First-principles data

| crystal | space group | system | functional | remark | result |
|---|---|---|---|---|---|
| a-GaZnO (Ga:Zn = 2:1) | - | Zn atom (bonded to 4 O; 3.95 Å from the defect) at interstitial H (charge -1; as H on metal; nearest metals Zn at 1.6 Å, Zn at 1.7 Å, Zn at 2.4 Å, Zn at 2.8 Å and Ga at 3.5 Å) | HSE06 on r2SCAN geometries | such values missed their lab check; a learned potential made the glass; usually not the lowest form at this charge; includes a lasting rearrangement of the glass | quadrupole coupling C_Q of ⁶⁷Zn 27.3 MHz |
| GaN/Si₃N₄ heterostructure formed on the polar surfaces of GaN | - | N atom (bonded to 2 Si at 1.74 to 1.78 Å and 1 Ga at 1.83 Å; 3.0 Å from the defect's centre; 1.1 Å into the amorphous Si3N4 from the interface at the Ga face (0001) of GaN) at an N vacancy (charge +3; 1.4 Å into the GaN from the interface at the Ga face (0001) of GaN) in a stack | PBEsol ΔSCF on HSE06 geometries | atoms' shifts narrowly missed their lab check; one small model of the interface; includes this model's interface dipole | core-level N 1s binding-energy shift (relative to the mean line inside the GaN without the defect) 1.14 eV; initial-state part of the N 1s shift (relative to the mean line inside the GaN without the defect) 0.89 eV; final-state (screening) part of the N 1s shift (relative to the mean line inside the GaN without the defect) 0.25 eV |
| Ge(110):H (1 H per top Ge) | - | etch step (*Ge)(*GeH)2GeH + HF(g) + NH3(g) → (*Ge)(*GeH)2GeF + H2(g) + NH3(g) (HF replacing H, with NH3 as the proton's relay), 1.36 nm² surface cell | r2SCAN+rVV10 | - | zero-point correction to the activation barrier (from the adsorbed state) -0.09 eV; zero-point correction to the transition-state energy (relative to the separated reactants) 0.06 eV; zero-point correction to the co-adsorption energy of both molecules before reaction 0.15 eV; zero-point correction to the reaction energy (from the separated reactants to the separated products) -0.12 eV |
| BH₃* → BH₂* + H* on Mo(110) precovered with 8.0 O/nm² | - | surface cell area 1.12 nm² | harmonic transition-state theory on optB88-vdW//rev-vdW-DF2 | the same calculation in rev-vdW-DF2 missed its lab check on clean surfaces' barriers | log10 of the backward rate constant in s⁻¹ (300 °C, per site at unit coverages) 8.9 |
| the gas-phase dissociative electron attachment e⁻ + Ti(SiH3)Cl3 → TiCl3 + SiH3⁻ | - | - | ωB97M-V//ωB97X-D3(BJ) | not checked against measurements | thermochemical threshold energy at 0 K 0.15 eV |
| PH₃ adsorbed on bare hexagonal La₂O₃(0001) | - | associative (non-dissociative) adsorption at 0.83 nm⁻² | r2SCAN+rVV10 | not checked against measurements | adsorption energy (negative if bound) -0.39 eV |
| helium–selenium neutral-atom pair in isolation | - | spin treatment: unrestricted, state: lowest found | scalar-relativistic r2SCAN | - | net number of unpaired spins (2.2 Å apart) 2; net number of unpaired spins (2.4 Å apart) 2; net number of unpaired spins (2.6 Å apart) 2; net number of unpaired spins (2.8 Å apart) 2 |
| calcium nickel germanide Ca₄Ni₄Ge₃ | Cmcm, no. 63 | r²SCAN geometry, a < b < c setting | LAK | - | product ρλ of resistivity and mean free path (constant mean free path, along a) 11.0 ×10⁻¹⁶ Ω m²; product ρλ of resistivity and mean free path (constant mean free path, along b) 178 ×10⁻¹⁶ Ω m²; product ρλ of resistivity and mean free path (constant mean free path, along c) 22.9 ×10⁻¹⁶ Ω m²; product ρλ of resistivity and mean free path (constant mean free path, from the conductivity's mean over directions) 21.4 ×10⁻¹⁶ Ω m² |
| amorphous SiO2 with 4.1 OH per nm² | - | reaction O-H* + Mo(PhEt)2 → O-Mo(PhEt)(PhEt·H)* (Mo(PhEt)2 = bis(ethylbenzene)molybdenum) at a full inhibitor layer of bis(dimethylamino)dimethylsilane (bound by SiMe2(NMe2)2 + H* → SiC4H12N* + C2H7N; 2.1 per nm²), less one molecule per cell,, 1.45 nm² cell, gas at 10 Pa | transition-state theory on ωB97M-V//r2SCAN+rVV10 | not checked against measurements; a lower path may exist; a spectator ligand has slipped on or left its metal; an unconfirmed saddle; one patch of a glass that a learned potential made; the reference layer relaxed to a lower form; the slab has a lower form; with estimated vibrations | log10 of the net rate per site in s⁻¹, ignoring competing reactions (150 °C) -23.1; log10 of the net rate per site in s⁻¹, ignoring competing reactions (250 °C) -19.1; log10 of the net rate per site in s⁻¹, ignoring competing reactions (350 °C) -16.3 |
| AlN(0001), with NH2 on three in four of the top Al atoms and NH3 on the rest | - | reaction Mo(cht)(CO)3 → Mo(cht)(CO)2* + CO (Mo(cht)(CO)3 = tricarbonyl(cycloheptatriene)molybdenum), 1.00 nm² cell | rev-vdW-DF2//r2SCAN+rVV10 | r2SCAN+rVV10 missed its lab check on barriers; the polar slab has an unscreened field | activation barrier (from the adsorbed state) 1.78 eV; transition-state energy (relative to the separated reactants) 1.18 eV |
| In-Ga-Zn oxide (amorphous, 1:3:2 metal atomic ratio) | - | 13 O atoms (those within 4 Å of the defect) at an O vacancy (charge +2; the missing O was bonded to 1 Ga and 2 Zn; nearest metals Zn at 2.4 Å, Zn at 2.6 Å, Ga at 2.8 Å, Ga at 3.4 Å and Ga at 3.4 Å) | r2SCAN meta-GGA | not checked against measurements; a learned potential made the glass; without the cell's charged background, about 0.2 eV higher per unit of positive charge | mean initial-state O 1s binding-energy shift (relative to the same atoms without the defect) 0.00 eV |
| gaseous AlMe2F | - | name: fluorodimethylaluminium | ωB97X-D3(BJ) | - | Hirshfeld charge on the Al atom 0.66 e; Hirshfeld charge on each methyl ligand -0.17 e; Hirshfeld charge on the F atom -0.31 e |
| pristine TiN(100) | - | bis(tert-butylimido)bis(dimethylamido)molybdenum adsorbed on a full inhibitor layer of 3-hexyne (bound by hexyne → C6H9* + ½ H2; 2.8 per nm²), 1.78 nm² supercell | optB88-vdW//r2SCAN+rVV10 | not checked against measurements; its electronic state is in doubt | molecular adsorption energy (negative if bound) -0.98 eV |
| substrate-free Hf₀.₅Zr₀.₅O₂ film 5 cation layers thick, cut parallel to the (101) plane of the tetragonal P42/nmc crystal | - | indexed using lattice parameters 3.6, 3.6 and 5.2 Å, Hf planes alternating with Zr planes, 2 exchange(s) of type O → 2 F per 45 Å² on each of the two surfaces | r2SCAN+rVV10 | not checked against measurements | mean bond length of F bound to 1 cation (at the face with the lower vacuum level) 1.89 Å; mean Bader charge of F bound to 1 cation (at the face with the lower vacuum level) -0.66 e; mean bond length of F bound to 2 cations (at the face with the lower vacuum level) 2.23 Å; mean Bader charge of F bound to 2 cations (at the face with the lower vacuum level) -0.78 e; mean bond length of O bound to 3 cations (at the face with the lower vacuum level) 2.11 Å; mean Bader charge of O bound to 3 cations (at the face with the lower vacuum level) -1.29 e |
| shorted capacitor of wurtzite Al0.67Sc0.33N (0001) on Pt(111) and under Ti-ended TiN(111) | - | 8 cation planes thick, ordered alloy with zigzag chains of the rarer cation, fcc Pt and rock-salt TiN strained to fit the film, abrupt single-domain model, polarized toward the top interface, planes counted from the interface that the polarization points away from | r2SCAN+rVV10 | not checked against measurements; the top electrode is strained by up to 5.6% | density of states at the Fermi level in cation plane 1 0.022 per eV per cation; density of states at the Fermi level in cation plane 2 0.0038 per eV per cation; density of states at the Fermi level in cation plane 3 0.00041 per eV per cation; density of states at the Fermi level in cation plane 4 0.00011 per eV per cation; density of states at the Fermi level in cation plane 5 0.00031 per eV per cation; density of states at the Fermi level in cation plane 6 0.0014 per eV per cation |
| gaseous Ni(C6H9O2)2 (C6H9O2 has SMILES CC(=O)C(C)=C(C)[O-]) | - | from the crystal with space group P-1, 1 formula unit per primitive cell | r2SCAN on an unrelaxed geometry taken from a crystal | - | energy of the S = 1 state relative to the S = 0 state 88 kJ/mol |
| F atom elimination from IrFCl₃ upon gas-phase electron capture to leave the IrCl₃⁻ anion | - | - | CCSD(T)//ωB97X-D3(BJ) | not checked against measurements; a ground state's spin is unsure | thermochemical threshold energy at 0 K -0.36 eV |
| the reaction Nb(N(CH3)2)* → Nb* + N(CH3)2* on Si-terminated NbSi2(10-12) | - | - | harmonic transition-state theory on rev-vdW-DF2 | this method missed its lab check on barriers | log10 of the forward rate constant in s⁻¹ (200 °C) 0.4; log10 of the forward rate constant in s⁻¹ (300 °C) 2.4; log10 of the forward rate constant in s⁻¹ (400 °C) 3.8 |
| wurtzite CdS | P63mc | Ta on Cd's site | HSE06 hybrid DFT | - | distance from the Ta atom to its nearest neighbour, S (charge +3) 2.28 Å; displacement of the Ta atom from the lattice site (charge +3) 0.02 Å; distance from the Ta atom to its nearest neighbour, S (charge +2) 2.36 Å; displacement of the Ta atom from the lattice site (charge +2) 0.03 Å |
| beta-gallium sesquioxide | - | rhodium substituting for gallium, lowest-energy configuration for each charge state | HSE06 hybrid DFT | the supercell may bias an open shell's anisotropy; not checked against measurements | lowest principal value of the elastic dipole (positive if it expands the crystal) (charge +2, Fermi level at the valence band top) 0.5 eV; middle principal value of the elastic dipole (positive if it expands the crystal) (charge +2, Fermi level at the valence band top) 3.1 eV; highest principal value of the elastic dipole (positive if it expands the crystal) (charge +2, Fermi level at the valence band top) 3.7 eV |
| self-adatom on Rh(211) precovered with 23.4 Si atoms nm⁻² | - | surface cell area 1.07 nm² | RPBE//rev-vdW-DF2 | the same calculation in rev-vdW-DF2 missed its lab check on clean surfaces; the surface itself rearranges; the layer rearranges into a lower form than its reference; an adsorbed state may be short-lived; the layer has a lower arrangement that the search missed | formation energy (against Rh(s)) -1.66 eV; change in adsorption energy from the clean surface (positive if weaker) -1.99 eV |
| [Ru(C₂H₄NO₂)₂(H₂O)₂]⁺ cation in water | - | octahedral, doublet, ligand bound by 2 amine N and 2 carboxyl O; ligand, in any protonation state: glycinate | B3LYP-D4/C-PCM with no outer waters | - | bond length from Ru to the ligand's carboxyl O 1.983 Å; bond length from Ru to the ligand's amine N 2.112 Å; bond length from Ru to water 2.098 Å |
| zinc-blende AlP | F-43m | interstitial As | r2SCAN with HSE06 band edges | a lower state may be missing; a charge may not be stable | transition level above valence band (+1/0) 1.30 eV; transition level below conduction band (+1/0) 0.98 eV; transition level above valence band (0/-1) 1.48 eV; transition level below conduction band (0/-1) 0.81 eV |
| interstitial H in amorphous InGaZnO4 (cooled at 3 K/ps) | - | charge +1, as a hydroxyl whose O is bonded to Ga at 1.88 Å, In at 2.18 Å, with the next O 1.7 Å from H | r2SCAN meta-GGA | a learned potential made the glass; this method's wavenumbers just missed their lab check | harmonic O-H stretch wavenumber 3079 cm-1; O-H bond length 0.997 Å; Bader charge of H 0.62 e |
| SiHOCH(CH₃)₂* → SiOCH(CH₃)₂* + H* on the Si-terminated C54-TiSi₂(111) surface | - | - | optB88-vdW//rev-vdW-DF2 | not checked against measurements | reaction energy (each species adsorbed separately) 0.21 eV |
| diamond cubic elemental silicon | Fd3̄m, no. 227 | niobium in an interstitial position, overall spin moment 1 μB when the defect charge is 0, 0 μB when it is -1 | HSE06 hybrid DFT | such barriers missed their lab check, and real ones can be far lower | classical capture barrier from the configuration-coordinate curves (electron capture at charge 0) 0.05 eV; Marcus capture barrier (electron capture at charge 0) 0.04 eV |
| initially bare rutile TiO2(110), after adsorbing 3.5 HCl per nm² | - | reaction HCl(g) → HCl(surface, split or whole), 1.15 nm² cell | rev-vdW-DF2//r2SCAN+rVV10 | not checked against measurements; a rebuilt layer, which a real surface needn't reach; sensitive to the slab's thickness | mean reaction energy (from zero up to this coverage) -1.15 eV; mean reaction energy (from 2.6 per nm² up to this coverage) -1.02 eV |
| the reaction NH* → H* + N* on Al-terminated γ-TiAl(110) | - | - | harmonic transition-state theory on rev-vdW-DF2 | this method missed its lab check on barriers | log10 of the forward rate constant in s⁻¹ (200 °C) 4.6; log10 of the forward rate constant in s⁻¹ (300 °C) 6.1; log10 of the forward rate constant in s⁻¹ (400 °C) 7.2; log10 of the backward rate constant in s⁻¹ (300 °C, per site at unit coverages) -1.0 |
| gas-phase dissociation In(NHMe)3 → In(NHMe)2 + NHMe | - | - | ωB97M-V//ωB97X-D3(BJ) | not checked against measurements | bond dissociation energy at 0 K 2.70 eV |
| gadolinium-doped Hf₀.₅Zr₀.₅O₂, antipolar orthorhombic phase (Pbca), 18.8% of cation sites doped, 4.69% of oxygen sites vacant as compensation | - | 0 GPa, Hf₁₃Zr₁₃Gd₆O₆₁ quasirandom supercell, single configuration | HSE06 on r2SCAN+rVV10 geometries | not checked against measurements; the polar phase is strongly distorted; a more distorted form of the stress-free polar phase is lower; the antipolar phase is strongly distorted; a more distorted form of the stress-free antipolar phase is lower; 4f levels left out | highest filled level relative to the polar Pca21 phase's (aligned at the anions) 0.10 eV; lowest empty level relative to the polar Pca21 phase's (aligned at the anions) 0.15 eV |
| gaseous Pt(MeCp) | - | name: (methylcyclopentadienyl)platinum | r2SCAN-D4//ωB97X-D3(BJ) | - | adiabatic ionization energy 6.98 eV |
| gas-phase electron-impact dissociative ionization LaCl₃(AsH₃) + e⁻ → Cl⁺ + LaCl₂(AsH₃) + 2e⁻ | - | - | ωB97M-V//ωB97X-D3(BJ) | not checked against measurements | thermochemical threshold energy at 0 K 18.56 eV |